At the r2SCAN level, an indium-for-tin substitution (In_Sn) in ζ-Cu10Sn3 (P6_3/m, hexagonal) (1 in 6) shows a lattice constant a of 7.258 Å, a c lattice constant of 7.892 Å, an average nearest-neighbor distance at the 13-coordinate dopant site of 2.766 Å and a volume change per atom of -0.189 %. At the PBEsol level, YCo2Ga2 (P4/nmm) shows a lattice constant a of 4.026 Å, a c lattice constant of 9.565 Å, a mass density of 7.415 g/cm3, a mean nearest-neighbor separation of 2.487 Å and a shortest interatomic distance of 2.337 Å. According to HSE06, MgCd2SSe2 (Immm) has a lattice constant a of 3.918 Å, a length of lattice vector b of 5.536 Å, a c lattice constant of 11.80 Å, a mass density of 5.700 g/cm3, a mean nearest-neighbor separation of 2.724 Å and a shortest interatomic distance of 2.719 Å. According to r2SCAN, monoclinic HfO4V (C2/m, monoclinic) has a lattice constant a of 12.70 Å, a length of lattice vector b of 3.855 Å and a c lattice constant of 6.657 Å. According to r2SCAN, a silver-for-gold substitution (Ag_Au) (16-fold site) in rhombohedral Au6Cu7 (R-3m, rhombohedral) (1 in 24) has a lattice constant a of 4.950 Å, a c lattice constant of 26.30 Å, an average nearest-neighbor distance at the 16-coordinate dopant site of 2.895 Å and a volume change per atom of 0.013 %. At the r2SCAN level, a rhodium-for-germanium substitution (Rh_Ge) (site 2 of 2) in orthorhombic GeS2 (Fdd2, orthorhombic) (1 in 12) shows a lattice constant a of 10.57 Å, a length of lattice vector b of 22.80 Å, a c lattice constant of 8.365 Å, an average nearest-neighbor distance at the 4-coordinate dopant site of 2.275 Å and a volume change per atom of 0.036 %. According to r2SCAN+D3(BJ), a sulfur-for-selenium substitution (S_Se) (site 2 of 4) in orthorhombic Mo3Se8V (Pmm2, orthorhombic) (6.25% S) has a lattice constant a of 3.296 Å, a length of lattice vector b of 12.78 Å, a c lattice constant of 5.718 Å, an average nearest-neighbor distance at the 3-coordinate dopant site of 2.378 Å and a volume change per atom of -0.878 %. According to HSE06, a bismuth-for-indium substitution (Bi_In) in h-InO3Y (1 in 6) has a lattice constant a of 6.318 Å, a c lattice constant of 12.36 Å, an average nearest-neighbor distance at the 5-coordinate dopant site of 2.251 Å and a volume change per atom of 2.162 %.